DFT (r2SCAN) predicts that Y2MoO6 in P4_2/mnm has a main component Vzz of the EFG tensor at Y of 5.95 ×10²¹ V/m², an asymmetry parameter of the electric field gradient at Y of 0.31, a main component Vzz of the EFG tensor at Mo of 4.24 ×10²¹ V/m², an asymmetry parameter of the electric field gradient at Mo of 0.04, a magnitude of CQ(Mo) of 2.25 MHz and a highest Mo NQR frequency of 0.676 MHz. DFT (r2SCAN) gives SrPdAgSi2 in I-4m2 a calculated energy band gap of 0.00 eV.